According to PBEsol, TiGeO4 (Pmn21) has a heat of formation of -2.47 eV per atom.
At the PBEsol level, Pb2AlNbO6 (P4/mmm) (on the lattice of Pb2FeNbO6) shows a computed min. direct gap of 1.164 eV.